Calculated properties

Formula & Symmetry & Case & Method & Remark & Result & expt. \\
\hline
ZrN & Fm-3m & on the lattice of TiN & DFT (LDA) & - & C44 129.0 GPa; Hill-averaged Poisson ratio 0.332; longitudinal wave velocity of the polycrystalline aggregate 10.56 km/s; polycrystalline transverse sound velocity 5.301 km/s; Θ$_D$ (elastic) 846.4 K & unstrained ZrN (B1, Fm-3m): Debye temperature 515 K (calorimetric, computed per mole of metal atoms only, low-temperature specific heat) \\
Ca$_4$Te$_3$Se & Pm$\bar{3}$m & - & MACE-MPA-0 (machine-learned potential) & - & wavenumber of the lowest-lying optical phonon at the Brillouin zone centre (negative if imaginary) 56.41 cm^-1 & - \\
La$_2$ScAlO$_6$ & R$\bar{3}$ & in the Y$_2$ScAlO$_6$ lattice & DFT-PBEsol & - & static dielectric constant 25.4 & - \\
MoCrSb4 & P2/m & -1% biaxial strain in the (001) plane & PET-OMat-S (machine-learned potential) & - & elastic strain energy 1.898 meV atom⁻¹; mean in-plane stress σ$_∥$ (positive = tensile) -1.326 GPa & - \\
AuSbTe2O8 & P2 & - & DFT-PBEsol & - & directional harmonic mean hole mass ⟨1/m$_h$*⟩⁻¹ 1.077 m0 & - \\
HfSiC$_2$ & P6$_3$mc & under biaxial strain of +1.5% in the (0001) plane & DFT-PBE & - & wavenumber of the lowest-lying optical phonon at the Brillouin zone centre (negative if imaginary) 34.63 cm^-1 & - \\
Nb3MoS2Se6 & P3m1 & - & rev-vdW-DF2 & - & V/N 21.0 Å³ per atom & - \\
Co$_4$SiGe$_3$ & R3 & - & MACE-MPA-0 (machine-learned potential) & - & modulus of rigidity (Hill average) 90.38 GPa; Young's modulus (Voigt–Reuss–Hill average) 232.4 GPa; C11 309.1 GPa; C12 125.7 GPa; C13 108.8 GPa; C33 324.1 GPa & - \\
TiNbO4 & I-4m2 & - & WC & - & net spin moment 0.08 μB per atom & - \\
1T-PtSe$_2$ & - & +3% biaxial strain parallel to (0001), zero out-of-plane strain & DFT (LDA) & - & DOS within ~0.2 eV of E$_F$ 0.268 states/eV per atom & - \\
Bi3SbS6 & - & sheet & DFT-PBE & doubtful & CBM depth below vacuum 5.38 eV & - \\
MoSiC$_2$ & P3m1 & ordered P3m1 structure with 38% unlike-atom pairs & PET-MAD-S 1.6 (machine-learned potential) & - & C44 60.29 GPa; highest zone-center phonon frequency of the computed cell 811.6 cm^-1; configurational energy relative to the ordered P3m1 structure containing 25% unlike pairs 68.78 meV atom⁻¹ & - \\